First-principles data

At the rev-vdW-DF2 level, a single Ni-for-Cu substitution 1.0 Å under the terminating Al plane of θ-CuAl$_2$(001) (remark: this method missed its lab check on pure metals) shows a substitution energy (Ni taken from ferromagnetic solid Ni, Cu returned to solid Cu) of -1.01 eV and a segregation energy (from the like site 3.5 Å deep, negative if this site is favored) of -0.01 eV.
At the BEEF-vdW on rescaled rev-vdW-DF2 geometries level, copper replacing one silicon atom in the topmost atomic plane of the nickel/silicon-terminated (111) surface of NiSi (axes b < a < c) (remark: the same calculation in rev-vdW-DF2 missed its lab check on pure metals) shows a substitution energy (Cu taken from solid Cu, Si returned to solid Si) of 0.68 eV and a segregation energy (from the like site 4.9 Å deep, negative if this site is favored) of -0.42 eV.
According to rev-vdW-DF2, gallium replacing one ruthenium atom in the topmost atomic plane of the aluminum/ruthenium-terminated (110) surface of RuAl (remark: this method missed its lab check on pure metals) has a substitution energy (Ga taken from gaseous GaH3 minus 3/2 H2, Ru returned to solid Ru) of -2.47 eV and a segregation energy (from the like site 4.2 Å deep, negative if this site is favored) of -1.57 eV.
At the rev-vdW-DF2 level, N-substituted IrSi(011) (Si-terminated, one Si → N, site depth 1.5 Å) (axes b < a < c, N relaxes off the site) (remark: this method missed its lab check on pure metals) shows a substitution energy (N taken from gaseous NH3 minus 3/2 H2, Si returned to solid Si) of 4.43 eV and a segregation energy (from the like site 4.5 Å deep, negative if this site is favored) of -0.66 eV.
At the BEEF-vdW on rescaled rev-vdW-DF2 geometries level, B-doped stepped Mo(321) (one substitutional dopant in the top plane) (remark: the same calculation in rev-vdW-DF2 missed its lab check on pure metals) shows a substitution energy (B taken from gaseous BH3 minus 3/2 H2, Mo returned to solid Mo) of -1.39 eV and a segregation energy (from the like site 4.0 Å deep, negative if this site is favored) of -2.52 eV.
At the RPBE on rescaled rev-vdW-DF2 geometries level, As in place of one Al atom 4.4 Å below the Al/Ir-terminated IrAl(110) surface (remark: the same calculation in rev-vdW-DF2 missed its lab check on pure metals) shows a substitution energy (As taken from gaseous AsH3 minus 3/2 H2, Al returned to solid Al) of 3.05 eV.
At the BEEF-vdW on rescaled rev-vdW-DF2 geometries level, Hf substituting for one W atom in the first layer of the W(110) surface (remark: the same calculation in rev-vdW-DF2 missed its lab check on pure metals) shows a substitution energy (Hf taken from solid Hf, W returned to solid W) of -1.07 eV and a segregation energy (from the like site 4.4 Å deep, negative if this site is favored) of -0.82 eV.
According to RPBE on rescaled rev-vdW-DF2 geometries, substitutional As at the Ni site 1.4 Å below the Al-terminated NiAl(100) surface (remark: the same calculation in rev-vdW-DF2 missed its lab check on pure metals; the clean slab may be magnetic; metastable, as the impurity lies over 1 eV lower away from the site) has a substitution energy (As taken from gaseous AsH3 minus 3/2 H2, Ni returned to ferromagnetic solid Ni) of 1.96 eV.
According to r2SCAN+rVV10 on rescaled rev-vdW-DF2 geometries, I in place of one Ti atom 4.5 Å below the Si-terminated C49-TiSi2(021) surface (axes a < c < b, I relaxes off the site) (remark: the same calculation in rev-vdW-DF2 missed its lab check on pure metals; the real surface would probably be partly covered by its own adatoms; a host atom moved far off its site; metastable, as a structure with a displaced host atom lies over 1 eV lower) has a substitution energy (I taken from gaseous HI minus ½ H2, Ti returned to solid Ti) of 6.93 eV.
At the RPBE on rescaled rev-vdW-DF2 geometries level, substitutional Mo at a lattice site 0.7 Å below the stepped Rh(211) surface (remark: the same calculation in rev-vdW-DF2 missed its lab check on pure metals) shows a substitution energy (Mo taken from solid Mo, Rh returned to solid Rh) of -0.66 eV and a segregation energy (from the like site 4.5 Å deep, negative if this site is favored) of 0.16 eV.
At the rev-vdW-DF2 level, Al/Sc-terminated Al$_3$Sc(111) with one Sc atom 4.9 Å below the surface replaced by Ta (remark: this method missed its lab check on pure metals) shows a substitution energy (Ta taken from solid Ta, Sc returned to solid Sc) of 0.98 eV.
According to rev-vdW-DF2, Mg in place of one Nb atom 0.7 Å below the Si-terminated NbSi2(10-12) surface (remark: this method missed its lab check on pure metals) has a substitution energy (Mg taken from solid Mg, Nb returned to solid Nb) of 0.90 eV and a segregation energy (from the like site 4.1 Å deep, negative if this site is favored) of -1.93 eV.